Simulation summary

r2SCAN run on Ru at the Σ13 (510)[001] STGB in fcc Cu, substituting for Cu 3.5 Å from the boundary plane, one solute atom per 0.98 nm² (remark: this method missed its lab check) finished: segregation energy from substitutional solution in bulk copper (negative when the solute is bound) = 0.00 eV